formula & symmetry & case & method & remark & result \\
\hline
AlCaCuSe3 & No. 8 & - & GGA-PBEsol & doubtful & orientationally averaged effective hole mass (harmonic average) 0.741 m₀ \\
CoAg2GeSe4 & No. 31 & spins 90° spiral & rev-vdW-DF2 & - & electronic DOS in a window of about ±0.4 eV centered on the Fermi energy 0.459 states/eV per atom; maximum local spin moment 1.938 Bohr magnetons; energy referenced to the solution from a parallel initial spin alignment -19.77 meV per Co atom \\
Zn5Be2Se2Te5 & No. 160 & - & PET-OMat-S (machine-learned potential) & - & lowest q = 0 optical phonon frequency ν_opt (minus sign if imaginary) 25.80 cm^-1 \\
Mo2NbO8 & No. 12 & - & LDA & doubtful: it includes the strain energy of another functional's geometry & E_form -2.47 eV per atom \\
CuTa2Ti & No. 99 & - & r²SCAN & - & atomic volume 16.2 Å³/atom \\
Sc4Te3Se & No. 65 & -1.2% uniaxial strain along [100] & TASK & - & electronic DOS in a window of about ±0.2 eV centered on the Fermi energy 0.585 states/eV per atom \\
LiNi3 & No. 25 & - & PET-OMat-S (machine-learned potential) & - & lowest q = 0 optical phonon frequency ν_opt (minus sign if imaginary) 125.7 cm^-1 \\
Zn3Mg2Te2O3 & No. 1 & - & MACE-MPA-0 (machine-learned potential) & - & incompressibility 67 GPa \\
Ge6PbTe8 & No. 148 & - & r²SCAN+rVV10 & - & crystal density 6.002 g/cm³; average distance from each atom to its closest neighbor 2.758 angstrom; lattice parameter a 10.18 angstrom; unit-cell parameter c 15.40 angstrom; mean bond length between the Pb site and its 6 nearest neighbours 3.218 angstrom \\
PtPd2Co2 & No. 107 & - & PET-OMat-S (machine-learned potential) & - & lowest q = 0 optical phonon frequency ν_opt (minus sign if imaginary) 80.19 cm^-1 \\
Co4CuIn5 & P4/mmm & - & MS-PBEl & - & electronic DOS in a window of about ±0.2 eV centered on the Fermi energy 0.484 states/eV per atom; near-EF spin polarization -25.16 %; maximum local spin moment 1.007 Bohr magnetons \\
SrV2Al9 & P6/mmm & - & PBEsol+DMFT & - & highest long-lived on-site d-electron moment in the paramagnetic (PM) phase 0.330 Bohr magnetons; largest instantaneous d-shell magnetic moment 1.932 Bohr magnetons; quasi-particle mass in units of the bare band mass 1.201 \\